Simulation summary

Q: What does HSE06 give for a complex of a carbon-on-silicon antisite defect and a substitutional gallium impurity at the silicon site in 4H-silicon carbide (4H polytype, charge 0, spin 1/2, on the hexagonal site of Si and the quasi-cubic site of Si, about Cs symmetry, nucleus: C with 4 Si at 1.88 to 1.89 Å, 2.97 Å from the atom with the most spin, mean of 2 alike)?
A: The A_iso(¹³C) is 8.27 MHz, the ¹³C anisotropic hyperfine parameter b (A∥ = a + 2b) is 6.55 MHz, the Voronoi spin population of the atom is 0.058 electrons, the s-orbital spin population in the atom's PAW sphere is 0.003 electrons and the net p-electron spin within the atom's projector augmented-wave sphere is 0.035 electrons.

Q: What does DD-PBE0 on HSE06 geometries give for Sc on C's site in C in Fd-3m (charge 0, spin 1/2, about Cs symmetry, nucleus: C with 4 C at 1.52 to 1.54 Å, 3.63 Å from the atom with the most spin, mean of 2 alike)?
A: The A_iso(¹³C) is 7.11 MHz, the ¹³C anisotropic hyperfine parameter b (A∥ = a + 2b) is 1.18 MHz and the Voronoi spin population of the atom is 0.008 electrons.